1. monoclinic RhCs3I6 (space group C2/m): r²SCAN+rVV10 rhodium electric field gradient (Vzz) 2.05 ×10²¹ V/m², ηQ(Rh) 0.22
2. orthorhombic SnPd5Ti6 (space group Immm): DFT-r2SCAN tin electric field gradient (Vzz) -12.6 ×10²¹ V/m², ηQ(Sn) 0.01
3. tetragonal GaIr5Sc2B2 (space group P4/mbm): DFT-r2SCAN scandium electric field gradient (Vzz) 1.31 ×10²¹ V/m², ηQ(Sc) 0.81, absolute value of the nuclear quadrupole coupling constant of scandium 6.99 MHz, highest ν_NQR(Sc) 1.39 MHz, gallium electric field gradient (Vzz) 4.79 ×10²¹ V/m², ηQ(Ga) 0.00
4. orthorhombic AcSr3Sb2N (space group Immm): r²SCAN+rVV10 actinium electric field gradient (Vzz) -71.6 ×10²¹ V/m², ηQ(Ac) 0.04, antimony electric field gradient (Vzz) -5.68 ×10²¹ V/m², ηQ(Sb) 0.22, absolute value of the nuclear quadrupole coupling constant of antimony 74.5 MHz, highest ν_NQR(Sb) 22.2 MHz
5. orthorhombic germane (GeH4) (space group P2_12_12_1): r²SCAN+rVV10 germanium electric field gradient (Vzz) -0.44 ×10²¹ V/m², ηQ(Ge) 0.79, absolute value of the nuclear quadrupole coupling constant of germanium 2.07 MHz, highest ν_NQR(Ge) 0.326 MHz
6. olivine-type calcium thiosilicate: DFT-r2SCAN silicon electric field gradient (Vzz) -0.64 ×10²¹ V/m², ηQ(Si) 0.39
7. pyrochlore Os2KO6: DFT-r2SCAN potassium electric field gradient (Vzz) -0.88 ×10²¹ V/m², ηQ(K) 0.97, absolute value of the nuclear quadrupole coupling constant of potassium 1.29 MHz, highest ν_NQR(K) 0.737 MHz, oxygen electric field gradient (Vzz) 7.17 ×10²¹ V/m², ηQ(O) 0.28
8. tetragonal AuPdLa6 (space group I4/mmm): DFT-r2SCAN palladium electric field gradient (Vzz) -6.23 ×10²¹ V/m², ηQ(Pd) 0.00, absolute value of the nuclear quadrupole coupling constant of palladium 99.5 MHz, highest ν_NQR(Pd) 29.8 MHz